Computed values

ordered Zr0.5Ti0.5I4 (C2), (100) in-plane biaxial strain of -1%; SevenNet-l3i5+D3(BJ) (machine-learned potential); energy relative to the unstrained cell 0.793 meV/atom; mean in-plane stress, positive in tension -0.351 GPa
ordered In0.5Ga0.5As0.5Sb0.5 (Cm), (010) in-plane biaxial strain of +2%; PET-OMat-S (machine-learned potential); energy relative to the unstrained cell 6.480 meV/atom; mean in-plane stress, positive in tension 1.699 GPa
ordered Sc0.5In0.5N (R-3m), -0.75% strain applied along the [0001] axis; PET-MAD-S 1.6 (machine-learned potential); energy relative to the unstrained cell 0.718 meV/atom; uniaxial stress, positive in tension -2.550 GPa
YScIn2N4 (Cm), (100) in-plane biaxial strain of -1%; DFT (LDA); energy relative to the unstrained cell 3.196 meV/atom; mean in-plane stress, positive in tension -4.194 GPa
Ag6Cu6Sn3Sb (Pmm2), -4.5% biaxial strain parallel to (001), zero out-of-plane strain; MACE-MPA-0 (machine-learned potential); energy relative to the unstrained cell 47.44 meV/atom; mean in-plane stress, positive in tension -11.44 GPa
alpha-nickel monosulfide, (0001) in-plane biaxial strain of -2.4%; PET-OMat-S (machine-learned potential); energy relative to the unstrained cell 7.811 meV/atom; mean in-plane stress, positive in tension -4.361 GPa
Nb3VO8 (P2/m), (001) in-plane biaxial strain of -1.5%; SevenNet-0 (machine-learned potential); energy relative to the unstrained cell 2.441 meV/atom; mean in-plane stress, positive in tension -2.103 GPa
ordered Ge1.5Si1.5N4 (Pm), (010) in-plane biaxial strain of -1%; PET-OMat-S (machine-learned potential); energy relative to the unstrained cell 3.403 meV/atom; mean in-plane stress, positive in tension -4.686 GPa
CsH2PO4 (P21), -2.4% biaxial strain in the (001) plane, other dimensions held; DFT-PBEsol; energy relative to the unstrained cell 5.603 meV/atom; mean in-plane stress, positive in tension -2.271 GPa
TlAl2CAs (P4mm), (001) in-plane biaxial strain of +2%; DFT-PBEsol; energy relative to the unstrained cell 6.036 meV/atom; mean in-plane stress, positive in tension 2.388 GPa
ordered In2S1.5Se1.5 (R32), (10-10) in-plane biaxial strain of -2.4%; DFT-r2SCAN; energy relative to the unstrained cell 8.713 meV/atom; mean in-plane stress, positive in tension -2.392 GPa
ordered Na0.5Li0.5MnO2 (P2), -3% strain applied along the [001] axis; SevenNet-0+D3(BJ) (machine-learned potential); energy relative to the unstrained cell 4.124 meV/atom; uniaxial stress, positive in tension -4.377 GPa
Sn3SeO6 (P-1), (001) in-plane biaxial strain of -1.6%; rev-vdW-DF2; energy relative to the unstrained cell 2.106 meV/atom; mean in-plane stress, positive in tension -1.160 GPa
InAlCO (P3m1), (0001) in-plane biaxial strain of +2.4%; DFT-PBEsol; energy relative to the unstrained cell 10.40 meV/atom; mean in-plane stress, positive in tension 4.930 GPa
ordered Sn0.25Ge0.75Se (Pm), +2% strain applied along the [100] axis; DFT (LDA); energy relative to the unstrained cell 0.764 meV/atom; uniaxial stress, positive in tension 0.515 GPa
ordered WS1.25Se0.75 (P3m1), (0001) in-plane biaxial strain of -3%; PET-OMAD-S+D3(BJ) (machine-learned potential); energy relative to the unstrained cell 31.02 meV/atom; mean in-plane stress, positive in tension -9.958 GPa
hexagonal boron nitride, -2.4% strain applied along the [11-20] axis; rev-vdW-DF2; energy relative to the unstrained cell 14.17 meV/atom; uniaxial stress, positive in tension -21.26 GPa
ordered Fe2As0.5P0.5 (P4mm), (001) in-plane biaxial strain of -1.2%; DFT-PBEsol (remark: doubtful); energy relative to the unstrained cell 2.887 meV/atom
WS2, sheet, -1.5% biaxial strain in its plane; DFT (LDA); energy relative to the unstrained cell 8.242 meV/atom; mean in-plane stress, positive in tension -3.060 N/m
ordered Mg0.5Zn0.5O (P4/mmm), (001) in-plane biaxial strain of +3%; DFT-PBE; energy relative to the unstrained cell 11.99 meV/atom; mean in-plane stress, positive in tension 6.183 GPa
ordered GeS0.5Te0.5 (Pm), (001) in-plane biaxial strain of +1%; DFT-PBE; energy relative to the unstrained cell 1.391 meV/atom; mean in-plane stress, positive in tension 0.837 GPa
quartz (silicon dioxide) (P3121), -2% strain applied along the [0001] axis; non-SCC DFTB (tight binding); energy relative to the unstrained cell 1.048 meV/atom; uniaxial stress, positive in tension -1.396 GPa
tetragonal PbTiO3 (P4mm), -0.5% biaxial strain in the (110) plane; DFT-PBEsol; energy relative to the unstrained cell 0.511 meV/atom; mean in-plane stress, positive in tension -0.996 GPa
HfO2, sheet, +1.2% biaxial strain in its plane; DFT-PBEsol; energy relative to the unstrained cell 5.473 meV/atom; mean in-plane stress, positive in tension 2.386 N/m
InGaAl5As7 (Cm), -2% strain applied along the [010] axis; PET-OMat-S (machine-learned potential); energy relative to the unstrained cell 3.102 meV/atom; uniaxial stress, positive in tension -2.038 GPa
β-YDS, +3% strain applied along the [001] axis; PET-OMat-S (machine-learned potential); energy relative to the unstrained cell 4.426 meV/atom; uniaxial stress, positive in tension 3.650 GPa
ordered GeZr0.5Ti0.5O3 (R3m), ε = +2.4% along [0001], all other strain components zero; SevenNet-0 (machine-learned potential); energy relative to the unstrained cell 2.455 meV/atom; uniaxial stress, positive in tension 2.292 GPa
Ge5Si (P3m1), -1% biaxial strain in the (0001) plane; PET-MAD-S 1.6 (machine-learned potential); energy relative to the unstrained cell 2.217 meV/atom; mean in-plane stress, positive in tension -1.592 GPa
ordered Zr0.5Hf0.5O2 (P-4m2), (001) in-plane biaxial strain of -2%; PET-MAD-S 1.6 (machine-learned potential); energy relative to the unstrained cell 16.97 meV/atom; mean in-plane stress, positive in tension -12.46 GPa
In3Ga3As5Sb (Cm), +1.5% uniaxial strain along [010]; PET-MAD-S 1.6 (machine-learned potential); energy relative to the unstrained cell 1.373 meV/atom; uniaxial stress, positive in tension 1.136 GPa
WSTe (P-6m2), +3.6% strain applied along the [11-20] axis; SCAN (remark: doubtful: it includes the strain energy of another functional's geometry); energy relative to the unstrained cell 8.293 meV/atom
GdGa (Cmcm), +1% biaxial strain in the (001) plane; PET-OMat-S (machine-learned potential); energy relative to the unstrained cell 1.472 meV/atom; mean in-plane stress, positive in tension 0.929 GPa